| Crystal | Space group | Method | Result |
|---|---|---|---|
| CuInZrTe3 | Cmcm, #63 | r2SCAN+rVV10 | L* (CIELAB colour) 75; CIELAB red-green coordinate a* 0.00; CIELAB b* 4; C* (CIELAB color) 4 |
| Tl2PaSbO6 | Fm-3m | r2SCAN meta-GGA | mean atomic volume 14.8 Å^3/atom |
| HfCrAl4 | Pmma, #51 | r2SCAN meta-GGA | density of states at the Fermi energy 0.39 per eV per atom |
| Y4CoZn3 | P4/mmm, #123 | r2SCAN meta-GGA | average Bader volume of Y 17.2 Å3; average Bader volume of Co 25.3 Å3; average Bader volume of Zn 27.0 Å3 |
| Rh3Cu | C2/m, #12 | r2SCAN meta-GGA | plasma frequency 5.94 eV; root-mean-square Fermi velocity 4.53 ×10⁵ m/s; resistivity–mean free path product (ρλ) 7.05 ×10⁻¹⁶ Ω m²; minimum unscreened plasma frequency 3.38 eV; Drude plasma energy (maximum over directions) 7.14 eV; product of bulk resistivity and mean free path (ρ0λ) along the optimal axis 4.99 ×10⁻¹⁶ Ω m² |
| TbAl2Si2 | P-3m1, #164 | r2SCAN meta-GGA | L* (CIELAB colour) 73; CIELAB red-green coordinate a* 0.00; CIELAB b* -2; C* (CIELAB color) 2 |
| Sr2BiNiO6 | I4/m, #87 | r2SCAN+U | mean atomic volume 12.9 Å^3/atom |
| Y8C3OSe3 | R-3m, #166 | r2SCAN meta-GGA | bulk modulus K 98 GPa |